With r2SCAN molecular dynamics, we obtain for one impact of a neutral 25 eV Ar atom on amorphous SiO2 with Si-CH3 at a density of 4.1 nm⁻² (polar angle 0°, aim offset 0.1 Å from the middle of the largest open gap between the top atoms, incoming line 1.83 Å from O (1.7 Å below top) and 1.53 Å from O (2.5 Å below top), 0 K substrate, depths below the host's highest atom, negative above it) (remark: the total energy wasn't well conserved; one trajectory, not a mean; a learned potential made the glass) an E_kin of the projectile at 38.8 fs of 14.05 eV, an E_kin of the projectile at 44.8 fs of 7.23 eV, an E_kin of the projectile at 127.3 fs of 4.14 eV, an E_kin of the projectile at 286.3 fs of 1.65 eV, an E_kin of the projectile at 467.8 fs of 1.70 eV and an E_kin of the projectile at 637.3 fs of 1.23 eV.

With r2SCAN molecular dynamics, we obtain for one impact of a neutral 15 eV Ar atom on Si(100)-(2×1):F with one F per dimer Si atom (polar angle 0°, aim offset 0.1 Å from the middle of the largest open gap between the top atoms, incoming line 1.89 Å from Si (1.2 Å below top) and 0.15 Å from Si (2.5 Å below top), 0 K substrate, depths below the host's highest atom, negative above it) (remark: one trajectory, not a mean) an E_kin of the projectile at 49.1 fs of 6.96 eV, an E_kin of the projectile at 53.9 fs of 4.23 eV, an E_kin of the projectile at 155.6 fs of 0.05 eV, an E_kin of the projectile at 281.6 fs of 0.24 eV, an E_kin of the projectile at 386.6 fs of 0.92 eV and an E_kin of the projectile at 476.6 fs of 0.89 eV.

With r2SCAN molecular dynamics, we obtain for one impact of a neutral 35 eV Ar atom on bare amorphous Al2O3 (incident along the normal, aimed at a point 0.1 Å from the highest Al atom, on a line that passes 0.10 Å from Al 0.5 Å below the top and 1.69 Å from O at the top, slab at 0 K, depths below the host's highest atom, negative above it) (remark: one trajectory, not a mean; a learned potential made the glass) an E_kin of the projectile at 1 fs of 35.03 eV, an E_kin of the projectile at 6 fs of 35.03 eV, an E_kin of the projectile at 11 fs of 34.78 eV, an E_kin of the projectile at 16 fs of 32.47 eV, an E_kin of the projectile at 22.3 fs of 10.44 eV and an E_kin of the projectile at 46.6 fs of 1.22 eV.

Calculations on one impact of a neutral 15 eV Ar atom on GaN(0001) with 75% of a monolayer of Cl, counted per top Ga atom (impact along the surface normal, aimed at 0.1 Å from the centre of the broadest gap between the top-lying atoms, b = 0.89 Å relative to Ga 0.1 Å below the top and b = 0.96 Å relative to N 0.7 Å below the top, slab at 0 K, depths from the host's highest atom, sign negative above it) with r2SCAN molecular dynamics (remark: one trajectory, not a mean) yield an E_kin of the projectile at 1.3 fs of 15.03 eV, an E_kin of the projectile at 8.9 fs of 14.92 eV, an E_kin of the projectile at 16.6 fs of 14.24 eV, an E_kin of the projectile at 24.7 fs of 12.26 eV, an E_kin of the projectile at 33.5 fs of 9.61 eV and an E_kin of the projectile at 43.6 fs of 7.26 eV.

Calculations on one impact of a neutral 35 eV Ar atom on self-supported h-BN sheet one atomic layer thick (perpendicular incidence, target point 0.1 Å from the highest B, line 0.10 Å from the top B atom and 1.38 Å from the top N atom, substrate at 0 K, depth zero at the host's highest atom and negative above it) with r2SCAN molecular dynamics (remark: one trajectory, not a mean) yield an E_kin of the projectile at 65.9 fs of 0.10 eV, an E_kin of the projectile at 107.3 fs of 0.89 eV and an E_kin of the projectile at 134.6 fs of 1.13 eV.

With r2SCAN molecular dynamics, we obtain for one impact of a neutral 25 eV Ar atom on clean MgO(100) surface (incident along the normal, on a line that passes 0.62 Å from O at the top and 1.48 Å from Mg at the top, slab at 0 K, at the moment of the greatest force on the projectile) (remark: the total energy wasn't well conserved; one trajectory, not a mean) an E_kin,proj of 11.48 eV.

With r2SCAN molecular dynamics, we obtain for one impact of a neutral 50 eV Ar atom on β-Si3N4(0001) with 6.0 NH2/nm² and 6.0 NH/nm² after substituting Cl for 6.0 NH2/nm² (incidence: normal, impact parameters: 0.08 Å (H, 0.7 Å above origin) and 0.49 Å (N, 0.1 Å below origin), slab temperature: 0 K, depth origin: topmost host atom, positive downward) (remark: one trajectory, not a mean) an E_kin of the projectile at 27.2 fs of 20.37 eV, an E_kin of the projectile at 27.7 fs of 19.25 eV, an E_kin of the projectile at 59.5 fs of 1.07 eV, an E_kin of the projectile at 132.9 fs of 2.66 eV, an E_kin of the projectile at 194.6 fs of 3.71 eV and an E_kin of the projectile at 236 fs of 4.42 eV.

With r2SCAN molecular dynamics, we obtain for one impact of a neutral 35 eV Ar atom on molybdenum (110) with 0.5 monolayer of adsorbed oxygen in threefold hollow sites, forming a (2×1) superstructure (polar angle 0°, aim offset 0.1 Å from the middle of the largest open gap between the top atoms, incoming line 1.57 Å from Mo (0.1 Å below top) and 1.60 Å from Mo (0.1 Å below top), 0 K substrate, depths below the host's highest atom, negative above it) (remark: one trajectory, not a mean) an E_kin of the projectile at 1 fs of 35.03 eV, an E_kin of the projectile at 6 fs of 34.96 eV, an E_kin of the projectile at 11 fs of 34.56 eV, an E_kin of the projectile at 16 fs of 33.06 eV, an E_kin of the projectile at 21.1 fs of 28.45 eV and an E_kin of the projectile at 27.8 fs of 15.78 eV.